r²SCAN run on Ti3GeC (No. 63), (1 3 0) surface, Ge termination above 3 Ti finished: γ_surf = 1.90 J m-2
r²SCAN run on BiMoO4 (No. 63), (1 0 2) surface, O (out of BiMoO4) termination above BiMoO3 (out of BiMoO4) and BiMoO4 finished: γ_surf = 0.81 J m-2
r²SCAN run on HoCrB4 (No. 55), (1 0 0) surface, B (out of HoCrB2) termination above B, HoCrB (out of HoCrB2) and B finished: γ_surf = 3.21 J m-2
r²SCAN run on Ni2Pt7 (No. 162), (10-10) surface, NiPt2 termination above 3 Pt finished: γ_surf = 2.15 J m-2
r²SCAN run on RbMg(CO3)F (P-62m), (10-10) surface, ending in O over Rb finished: γ_surf = 0.69 J m-2
r²SCAN run on Heusler Ni2ZrGa (Fm-3m), (111) surface, ending in half a plane of Ga over Ni finished: γ_surf = 1.97 J m-2
r²SCAN run on half-Heusler MgCuSn, (1 0 0) surface, half a plane of Cu termination above MgSn finished: γ_surf = 1.12 J m-2
r²SCAN run on Y2IrGe2 (No. 12), (2 0 -1) surface, Y termination above YGe finished: γ_surf = 1.00 J m-2
r2SCAN+rVV10 run on BaSc2Bi2S (No. 123), (1 0 1) surface, half a plane of ScS termination above Bi finished: γ_surf = 0.64 J m-2
r²SCAN run on PdAu4 (No. 12), (1 1 0) surface, Au termination above Au and Pd finished: γ_surf = 1.27 J m-2
r²SCAN run on SrBi2O6 (No. 193), (10-12) surface, O termination above O and Bi finished: γ_surf = 0.78 J m-2
r2SCAN+rVV10 run on NaBC6H3F5 (No. 4), (1 0 0) surface, HF termination above F finished: γ_surf = 0.20 J m-2
r²SCAN run on tetracalcium phosphate (No. 4), (0 0 1) surface, half a plane of Ca2O6 termination above O finished: γ_surf = 0.74 J m-2
r²SCAN run on YZnGa (No. 194), (10-10) surface, ZnGa termination above 2 Y finished: γ_surf = 1.72 J m-2
r2SCAN+U run on Ba2FeO4 (No. 14), (0 1 0) surface, BaO termination above BaO finished: γ_surf = 0.70 J m-2
r²SCAN run on Cr3Al (No. 223), (1 1 1) surface, half a plane of Al termination above 3 Cr finished: γ_surf = 1.97 J m-2